First-principles data

Compound, Case, Functional, Remark, Infrared intensity per cell for polarization perpendicular to the surface [km/mol]
α-cristobalite SiO2(101) surface with 4.9 single silanol groups per nm², "band of the rock of CH3 bonded to Al (the lower in wavenumber of 2 such; 2 modes per cell) at the reacting site after the step Hf-O-H* + AlMe3 → Hf-O-AlMe2* + CH4 (earlier: HfCl4 binds at O-H and loses Cl as HCl, then H2O replaces the grafted group's Cl with OH, releasing HCl (three times)), cell area 1.6 nm²", r2SCAN+rVV10, not checked against measurements; the product may have lower forms, 6.4